Calculated properties

According to PBEsol on r2SCAN geometries, diffusion of interstitial Sb in ditungsten carbide (W2C) in P-31m (remark: not checked against measurements; a lower, disordered structure isn't counted) has a migration energy in the (001) plane of 0.95 eV, an Em (3D), upper bound of 3.15 eV and a highest saddle-point energy along the Sb diffusion path relative to bulk Sb of 9.17 eV.

According to r2SCAN on r2SCAN+rVV10 geometries, a surface Si atom (bonded to 4 O, and to C of the adsorbate; 1.4 Å below the adsorbate-free surface's top heavy atom) beside intact adsorbed (benzene)(1,3-cyclohexadiene)ruthenium on dried amorphous SiO2, with strained, exposed Si and 1.4 free OH per nm² (coverage 0.69 per nm²) (remark: one small patch, and a learned potential made the glass; the surface is metastable, as it has a lower form) has a ground-state Bader charge of Si of 3.16 e and a QTAIM charge of Si in the presence of the core hole, including the hole's charge of 2.99 e.

At the DFT-r2SCAN level, an N dangling bond (backed by two Al and one Ga) with added H near the interface of Si3N4 on the polar faces of Al0.25Ga0.75N (1.0 Å into the Al0.25Ga0.75N from interface 2, the N face, (000-1), of Al0.25Ga0.75N against Si3N4) (remark: one site in one model; a lower structure may be missing; not checked against measurements) shows an energy change upon passivation, with atoms supplied by or released as H2 molecules and the Fermi energy at the center of the Al0.25Ga0.75N bandgap (negative when exothermic) of -1.92 eV.

At the r2SCAN with HSE06 band edges level, substitutional Nb on the Ti site (Nb_Ti) in rhombohedral barium titanate (chemical potentials referenced to the elemental phases) (remark: not checked against measurements) shows a formation energy (EF = Eg/2) of -0.07 eV and a defect charge state q (EF at midgap) of 1 e.

At the ωB97M-V//ωB97X-D3(BJ) level, the gas-phase dissociation As(NHMe)3⁺ → As(NHMe)2⁺ + NHMe (remark: not checked against measurements) shows a D(0 K) of 0.98 eV.

At the r2SCAN+rVV10 level, the reaction BH3(g) → BH2* + H* (dissociative adsorption; BH2 goes to the Ge atom and H to the Si atom) at the two atoms of one dimer (bare Si and bare Ge) on clean Si0.5Ge0.5(001)-(2×1) strained to Si (−2.0%) (in-plane supercell area 2.36 nm²) (remark: one random arrangement of the alloy; other bonds change too) shows a zero-point vibrational energy (ZPVE) correction to the reaction energy of the product relative to the separated reactants of 0.07 eV.

At the r2SCAN+rVV10 on rev-vdW-DF2 geometries level, an ordered monolayer of the thiol C6HF5S (R-SH → RS* + H*, R = pentafluorophenyl, H* on a surface anion) on clean monoclinic ZrO2(-111) (remark: not checked against measurements; a small difference, which magnifies errors) shows an energy change per molecule added on taking the packing density from 2.25 to 3.38 per nm² (negative if energy is released) of -1.0 eV.

According to rev-vdW-DF2 with HSE06 band edges, Gd on Al's site in InAl3As4 in P-43m (an ordered alloy, with the pure elements as reservoirs) (remark: the guest's 4f shell is frozen; not checked against measurements) has a formation energy (EF = Eg/2) of 0.03 eV and a defect charge state q (EF at midgap) of 0.00 e.

According to DFT-r2SCAN, substitutional Gd on the Ti site (Gd_Ti) in anatase (titanium dioxide) has a nearest-neighbour distance dNN of Gd (neighbour: O), charge +2 of 2.11 Å, a Gd dopant offset from the lattice site at q = +2 of 0.18 Å, a nearest-neighbour distance dNN of Gd (neighbour: O), charge +1 of 2.15 Å and a Gd dopant offset from the lattice site at q = +1 of 0.13 Å.

At the PW6B95-D3(BJ)//ωB97X-D3(BJ) level, the gas-phase ligand exchange PtH(CH3)2Cp + AlH3 → PtH2(CH3)Cp + AlH2(CH3) (remark: not checked against measurements; a run didn't converge) shows a TS enthalpy at 298 K relative to separated reactants (singlet pathway, step 2 of 2) of -24.8 kJ/mol.

According to r2SCAN on HSE06 geometries, a pair made of substitutional F on the O site and substitutional W on the Hf site (F_O–W_Hf) in ordered Hf0.5Zr0.5O2 in Pc (polar orthorhombic phase, Hf and Zr in alternate (001) planes, charge 0, spin 3/2, on the O site with 2 Hf and 1 Zr at a mean 2.11 Å, about C1 symmetry, nucleus: F with 1 W at 2.20 Å, 1 Zr at 2.28 Å, 1 Hf at 2.32 Å and 1 O at 2.52 Å, part of the defect, 2.2 Å from the atom with the most spin) has a Voronoi spin population of the atom of 0.074 electrons.

At the HSE06 on r2SCAN+rVV10 geometries level, perovskite (CaTiO3)_8 containing 1 Ca-site Sr and 1 Ti-site Hf (single SQS, relaxed to zero stress) (remark: not checked against measurements; the perovskite cell's tilts and polarity may come from its cation order) shows an energy measured from the phase-separated perovskites 0.875 CaTiO3 + 0.125 SrHfO3 of 54.3 meV per formula unit.

According to binary-encounter-Bethe (BEB) theory on G0W0 levels//ωB97X-D3(BJ), gaseous ZnMe(NHtBu) (name: (tert-butylamido)(methyl)zinc) (remark: this method missed its lab check) has a maximum total electron-impact ionization cross section of 20.4 Å².

At the DFT-r2SCAN level, a substitutional Na dopant (Na_C) in cubic diamond (carbon) (total magnetic moment 2 μB for q = -1 and 1 μB for q = -2) (remark: the spin is unsure; such values missed their lab check) shows a Franck–Condon shift dFC in charge state -1, from the geometry of charge state -2 of 0.04 eV, an electron–phonon coupling strength (Huang–Rhys factor) in charge state -1, from the geometry of charge state -2 of 1.2, a 1D effective phonon energy ħΩ, charge -1, -1/-2 CCD of 38 meV, a Franck–Condon shift dFC in charge state -2, from the geometry of charge state -1 of 0.05 eV, an electron–phonon coupling strength (Huang–Rhys factor) in charge state -2, from the geometry of charge state -1 of 1.3 and a 1D effective phonon energy ħΩ, charge -2, -1/-2 CCD of 36 meV.

According to DD-PBE0 on HSE06 geometries, C on N's site next to C on N's site in wurtzite AlN in P63mc (charge +1, spin 1/2, about Cs symmetry, nucleus: Al with 3 N at 1.86 to 1.91 Å and 1 C at 2.16 Å, 2.16 Å from the atom with the most spin, mean of 2 alike) (remark: this charge is never the stable one) has a ²⁷Al nuclear quadrupole coupling constant (NQCC) of 8.18 MHz and a Voronoi spin population of the atom of 0.056 electrons.

At the ωB97M-V/C-PCM//B3LYP-D4 with no outer waters and a literature proton hydration energy level, the aqueous half-reaction [As(C2O4)(OH)4]⁻ + 2 e⁻ ⇌ [AsO2(C2O4)]³⁻ + 2 H2O (ligand, in any protonation state: oxalate) (remark: the same calculation in ωB97M-V/SMD missed its lab check) shows a standard reduction potential vs. SHE of -0.66 V.